DFT results

transition-state theory on r2SCAN+rVV10 predicts that the reaction MoO2Cl2 → MoOCl2* + O* at a full inhibitor layer of butylphosphonic acid (bound by BuPO3H2 → PC4H10O3* + ½ H2; 5.9 per nm²) on bare Mo(110) (1.54 nm² cell, gas at 10 Pa) (remark: not checked against measurements; a structure isn't fully relaxed; from a constrained structure, not a true saddle; its electronic state is in doubt; the adsorbed precursor is ionized, so this holds only at about one per cell; the inhibitors move aside, over an unknown barrier; with estimated vibrations) has a log10 of the attempt frequency for reaction from the adsorbed state in s⁻¹ at 400 °C of 11.5 and a base-10 logarithm of the unimolecular rate constant from the adsorbed state in s⁻¹ at 400 °C of -27.2. r2SCAN+rVV10 gives the reaction Ru(PhEt)(Et-chd) → Ru(PhEt)* + Et-chd (with further changes of bonds; Ru(PhEt)(Et-chd) = (1-ethyl-1,4-cyclohexadiene)(ethylbenzene)ruthenium) on amorphous SiO2 with 4.1 OH/nm² (simulation cell cross-section 1.45 nm²) (remark: this method missed its lab check on barriers; a higher saddle may lie on the way; a lower path may exist; one patch of a glass that a learned potential made; other bonds change too; the adsorbed and transition states count from slightly different forms of the surface; the products lie above the transition state; the slab has a lower form) an activation barrier relative to the adsorbed state of 1.57 eV. ωB97M-V/SMD//B3LYP-D4 gives Si(OSiH3)2(OH)-F in aqueous solution (reactant, before attack at the bond written as a dash) a Wiberg bond order between the central Si and the leaving F of 0.62, a q_IAO(central Si) of 2.02 e, an IAO charge on the leaving F of -0.58 e, an ε_HOMO of -11.228 eV and a lowest unoccupied MO energy (orbital may be spatially diffuse) of 0.647 eV. r2SCAN+rVV10 gives one CO molecule in amorphous SiBCN with 8% H (modelled as Si28B24N54C8H10) (at one cell's bottleneck, in a ring of 4 Si, 4 B, 2 C and 6 N atoms, centred 1.84 Å from the nearest atom of the undisturbed glass, closest contact O to H 1.88 Å) (remark: not checked against measurements; the glass is a bond-switching model; for the intact gas, which may also react with the glass) a percolation barrier for permeation through the glass, measured from the free gas of 0.89 eV, a migration energy Em (deepest site to the peak of the lowest-barrier path across the glass) of 1.32 eV and a ΔE_ZPE for the barrier to permeation of 0.05 eV.